Simulation summary

monoclinic P21/c Hf₀.₂₅Zr₀.₇₅O₂ with uncompensated V_O on 6.25% of the O sites, zero external stress, random alloy modelled by one Zr₂₄Hf₈O₆₀ SQS
functional: HSE06
remark: not checked against measurements
pseudocubic lattice parameter, shortest axis: 5.131 Å
intermediate pseudocubic lattice constant: 5.191 Å
largest pseudocubic lattice parameter: 5.295 Å

Y-doped tetragonal (P42/nmc) ZrO₂ with Y on 6.25% of cation sites and compensating vacancies on 1.56% of O sites, polar-phase (111) in-plane lattice, ε_∥ = +1%, this phase in its lowest-energy epitaxial orientation, single quasirandom Zr₃₀Y₂O₆₃ supercell
functional: r2SCAN
remark: not checked against measurements; the tetragonal cell has distorted in this method
pseudocubic lattice parameter, shortest axis: 5.124 Å
intermediate pseudocubic lattice constant: 5.129 Å
largest pseudocubic lattice parameter: 5.242 Å

monoclinic (P21/c) ZrO2 with Ti on 3.12% of the cation sites, stress-free, one quasi-random Zr31TiO64 cell
functional: PBEsol
remark: not checked against measurements
pseudocubic lattice parameter, shortest axis: 5.118 Å
intermediate pseudocubic lattice constant: 5.200 Å
largest pseudocubic lattice parameter: 5.290 Å

Te-doped t-ZrO₂ (P42/nmc, 6.25% Te on cation sites), zero external stress, random alloy modelled by one Zr₃₀Te₂O₆₄ SQS
functional: PBEsol
remark: not checked against measurements
pseudocubic lattice parameter, shortest axis: 5.089 Å
intermediate pseudocubic lattice constant: 5.091 Å
largest pseudocubic lattice parameter: 5.198 Å